Simulation summary

Compound	Symmetry	Case	Method	Result	observed
tetragonal Cs2NaAuCl6	I4/mmm	(110)-plane biaxial strain: +2.4%, cell clamped out of plane	HSE06@PBE	calculated direct gap E_g,dir 2.341 eV	-
brookite (TiO2)	-	[001] axis strained uniaxially by -3%	LDA	m_h* (harmonic average over directions) 1.503 m_e	unstrained TiO2 (anatase, I41/amd): hole mass = 0.8 m_e
orthorhombic Ge2ZrSiO6	Pmm2	at the lattice parameters of Ge2ZrTiO6	PBEsol	nearest-neighbor distance averaged over all atoms 1.867 angstrom; mean distance between the Si site and its first-shell neighbors 1.612 angstrom	-
cubic Ni4N	Pm-3m	-	PBEsol	density of states within about 0.2 eV of the Fermi energy 1.587 states/eV per atom; spin polarization near E_F -54.10 %; largest local spin magnetic moment μ_spin 0.696 μ_B	-